Computed values

Calculations on U2AsN2 in P-3m1 with DFT (r2SCAN) yield a uranium 6d density of states at the Fermi energy per eV per uranium atom of 0.056, a uranium 5f density of states at the Fermi energy per eV per uranium atom of 0.94, an arsenic 4s density of states at the Fermi energy per eV per arsenic atom of 0.001, an arsenic 4p density of states at the Fermi energy per eV per arsenic atom of 0.043 and a nitrogen 2p density of states at the Fermi energy per eV per nitrogen atom of 0.019.

With hybrid DFT (HSE06), we obtain for Pb5AgBr12 in C2/m a theoretical band gap with SOC of 0.96 eV.

Calculations on SC16 GaAs in Pa-3 with DFT (r2SCAN) yield a fraction of incident sunlight absorbed by an opaque specimen of 57 %, a visible transmittance T_vis at a film thickness of 10 nm of 25 % and an average imaginary part of the interband relative permittivity (800–2500 nm) of 3.1.

Calculations on C20H16N4O16Pr2 in P-1 with r²SCAN+rVV10 shifted to the HSE06 gap yield a refractive index n (λ → ∞) of 1.79, an ε_inf of 3.22, an index of refraction at 589 nm of 1.84, a zero-frequency electronic birefringence Δn(0) of 0.351, a birefringence (λ = 589 nm) of 0.408 and an Abbe value of 21.